DFT results

FePd (iron palladium) in R-3m by DFT (PBE) -> bulk elastic modulus 165 GPa
Al6Ga3InSc2P12 in P1 by PET-OMat-S (machine-learned potential) -> bulk elastic modulus 72 GPa
Ga4AlSb5 in Imm2 by DFT-LDA -> bulk elastic modulus 56 GPa
L12 Cu3Al by r2SCAN meta-GGA -> bulk elastic modulus 151 GPa
SnGe2O6 in C2 by SevenNet-l3i5 (machine-learned potential) -> bulk elastic modulus 30 GPa
NiPt3S4 in Pmmm by SevenNet-0 (machine-learned potential) -> bulk elastic modulus 116 GPa
TiHf2CN2 in P3m1 by PET-OMat-S (machine-learned potential) -> bulk elastic modulus 244 GPa
Ga2TlLa3Mg3 in P-6 by PET-OMat-S (machine-learned potential) -> bulk elastic modulus 47 GPa
GaAlNaKTe4 in I222 by DFT (PBEsol) -> bulk elastic modulus 23 GPa
TiLuB2O6 in R-3 by SevenNet-l3i5 (machine-learned potential) -> bulk elastic modulus 160 GPa
Ni3PdFe2Ru2 in P4mm by MACE-MPA-0 (machine-learned potential) -> bulk elastic modulus 208 GPa
AgCu3Ru4 in R-3m by PET-OMAD-S (machine-learned potential) -> bulk elastic modulus 228 GPa
Ga7AlC2O8 in P1 by MACE-MPA-0 (machine-learned potential) -> bulk elastic modulus 81 GPa
GaInAlB3N3P3 in P3 by PET-OMat-S+D3(BJ) (machine-learned potential) -> bulk elastic modulus 152 GPa
WNbTa8C10 in P2/m by PET-OMat-S (machine-learned potential) -> bulk elastic modulus 323 GPa
RhCo in Pmmn by SevenNet-0 (machine-learned potential) -> bulk elastic modulus 178 GPa